{"compound": "Zr-O bond breaking by HF(aq) in ZrO₂ modeled as a Zr(OH)₂F-OZr(OH)₃ cluster", "system": "3 extra explicit H2O, [etchant] = 1 M, incoming ligand coordinates to the metal first", "method": "ωB97M-V/SMD//B3LYP-D4", "remark": "this method missed its lab check; the change with temperature is unreliable; another path, with a much lower barrier, may be taken instead; the metal has fewer neighbors than in many solids, so may react far more easily than its film; the metal may hold too few waters; ωB97M-V's barriers on metals are below measured ones; forms with a further bridge, which can be much lower, were left out", "ΔG‡ at 80 °C (maximum rise in G from the reactants or any prior minimum) [kJ/mol]": 35.1, "log₁₀(k_TST/s⁻¹) per bond (80 °C, [etchant] = 1 M)": 7.7}
{"compound": "the reaction MoO2Cl2* → MoO2Cl* + Cl* on Mo(110) precovered with 7.1 NH per nm²", "system": "1.12 nm² cell", "method": "rev-vdW-DF2", "remark": "the layer has a lower arrangement that the search missed; the layer rearranges into a higher form than its reference, and a lower one may exist; the search may have missed a lower arrangement of the layer", "stretched Mo-Cl bond length in the TS geometry (bond breaking) [angstrom]": 3.07, "rigid-slab imaginary frequency at the first-order saddle point, given as a positive number [1/cm]": 97, "q_Bader(ads) at the TS [e]": -2.36, "ZPVE correction to the forward barrier height [eV]": -0.02}
{"compound": "ordered Hf₀.₅Zr₀.₅O₂", "space_group": "Pc", "system": "pair made of an O-site vacancy and Al incorporated on the Hf sublattice, polar orthorhombic phase, Hf and Zr in alternate (001) planes, charge 0, spin 1/2, on the O site with 2 Hf and 2 Zr at a mean 2.19 Å, about C1 symmetry, nucleus: O with 2 Hf at 2.14 to 2.21 Å and 2 Zr at 2.14 to 2.26 Å, 2.21 Å from the atom with the most spin", "method": "DD-PBE0 on HSE06 geometries", "isotropic hyperfine interaction with the oxygen-17 nucleus [MHz]": -11.1, "¹⁷O anisotropic hfi parameter (A∥ − a)/2 [MHz]": -3.53, "CQ(¹⁷O) [MHz]": -1.42, "net unpaired spin inside the atomic Voronoi polyhedron [electrons]": 0.057}
{"compound": "amorphous-phase InGaZnO₄", "system": "O atom (bonded to 2 In, 1 Ga and 1 Zn; 3.91 Å from the defect) at an O vacancy (charge +2; the missing O was bonded to 1 In and 2 Ga; nearest metals Ga at 1.9 Å, Ga at 2.2 Å, In at 2.3 Å, Zn at 2.8 Å and Zn at 2.9 Å)", "method": "r2SCAN", "remark": "such values missed their lab check; a learned potential made the glass", "¹⁷O quadrupole coupling constant (C_Q) [MHz]": 4.92, "η (EFG)": 0.28}
{"compound": "Hacac adsorbed on Rh(211)", "system": "Hacac: acetylacetone (enol)", "method": "detailed balance with unit sticking on r2SCAN+rVV10//rev-vdW-DF2", "remark": "the same calculation in rev-vdW-DF2 missed its lab check on binding energies; the slab's lower magnetic state isn't used", "log10(k_des/s⁻¹) at 200 °C": -6.9, "log10(k_des/s⁻¹) at 300 °C": -2.5, "log10(k_des/s⁻¹) at 400 °C": 0.5}
{"compound": "second intermediate in the aqueous cleavage of the Si-Ge bond of Si(GeH3)2F-GeH3 (a cluster model of SiGe) by F⁻", "system": "3 further explicit waters, etchant at 1 mol/L, associative path; at this point: with the bond broken and a new group on the center", "method": "B3LYP-D4/C-PCM", "Si–Ge(leaving group) distance [angstrom]": 4.226}
{"compound": "zincblende Si₀.₅Ge₀.₅", "system": "Mn interstitial defect, ordered alloy, total magnetic moment 5 μB for q = +2 and 4 μB for q = +1", "method": "HSE06", "remark": "such energies were too low in their lab check", "Eem for electron capture at q = +2 (vertical, if radiative) [eV]": 0.63, "vertical optical ionization energy, electron to the conduction band, initial charge state +1 [eV]": 0.82, "Eem for hole capture at q = +1 (vertical, if radiative) [eV]": 0.28, "E_abs for hole photoemission to the valence band from q = +2 (vertical) [eV]": 0.46}
{"compound": "gas-phase dissociation Si(nBu)F3 → Si(nBu)F2 + F", "method": "PBE0-D3(BJ)//ωB97X-D3(BJ)", "remark": "not checked against measurements", "bond dissociation energy D_0 [eV]": 6.78}
{"compound": "aqueous conversion of [Ag(C2H7NO)(H2O)]⁺ (distorted T-shaped, singlet, ligand bound by 1 alcohol OH and 1 amine N, protonated at coordinated alcohol O) to [Ag(C2H7NO)(H2O)]⁺ (linear, singlet, ligand bound by 1 amine N, protonated at alcohol O)", "system": "ligand, in any protonation state: ethanolamine", "method": "LC-ωPBE-D3(BJ)/SMD//B3LYP-D4 with no outer waters", "remark": "not checked against measurements", "standard free energy change ΔG° at 25 °C [kJ/mol]": 2.0}
{"compound": "tungsten monocarbide (WC)", "space_group": "P6̄m2", "system": "Mg incorporated on the W sublattice, chemical potentials bounded by the elemental phases or spontaneous vacancy formation, competing compounds not considered", "method": "optB86b-vdW on r2SCAN geometries", "remark": "not checked against measurements; may not be converged with the cell's size", "dissolution energy of Mg from bulk Mg (W-rich) [eV]": 4.00, "dissolution energy of Mg from bulk Mg (C-rich) [eV]": 3.51}
{"compound": "clean ruthenium (0001) surface", "system": "ordered monolayer of the phosphonic acid C11H26NO3P (R-PO(OH)2 → RPO3H* + ½ H2, R = 11-aminoundecyl), areal density 3.17 nm⁻², 1-molecule supercell", "method": "r2SCAN+rVV10 on rev-vdW-DF2 geometries", "remark": "not checked against measurements", "average reaction energy per adsorbate (uncoated surface and gas as reference, negative = favourable) [eV]": -3.18, "substrate work function before coating [eV]": 5.17}
{"compound": "180° domain wall on the (101̄0) plane in wurtzite Al₀.₆₃₀Sc₀.₃₇₀N", "system": "zigzag IDB*, single disorder realization, 216 sites", "method": "HSE06 on r2SCAN+rVV10 geometries", "remark": "not checked against measurements", "domain wall energy per unit area [mJ/m²]": 152, "mean domain-wall motion barrier (rigid planar wall, one step) [mJ/m²]": 308}